Crystal & System & Functional & Remark & Thermodynamic transition level ε(+6/+4) relative to the valence band maximum of amorphous In2O3 [eV] \\
\hline
V_In with 3 added H near the a-HfO2/a-In2O3 interface & 3.0 Å into the amorphous In2O3 from interface 1 & HISS & one site in one model; a metastable level in HSE06; the glass itself may hold the carrier; includes a wider rearrangement of the stack; an unsure charge correction; the same calculation in HSE06 missed its lab check & 2.51 \\